- CeH₆Y₂ in Immm: HSE06 hybrid DFT theoretical electronic band gap 0.00 eV
- W26S53 in Cm: HSE06 hybrid DFT theoretical electronic band gap 1.77 eV